compound, space group, system, method, V/N [Å³/atom]
monoclinic MgCo2Sn2S2, "C2/m, No. 12", -, PBE, 17.7
orthorhombic W2MoO9, "Cmmm, No. 65", uniaxial [100] strain of -2%, PET-OMat-S (machine-learned potential), 15.3